We ran r²SCAN+rVV10 on vacancy-compensated Be-doped wurtzite GaN (Be on 18.8% of cation sites, vacancies on 6.25% of N sites) (zero external stress, random alloy modelled by one Ga39Be9N45 SQS) and found that its effective CN of Ga is 3.9, its mean interatomic distance from Ga to its bonded neighbors is 1.933 angstrom, its effective CN of Be is 3.2, its mean interatomic distance from Be to its bonded neighbors is 1.707 angstrom, its effective CN of N is 3.7 and its mean interatomic distance from N to its bonded neighbors is 1.875 angstrom.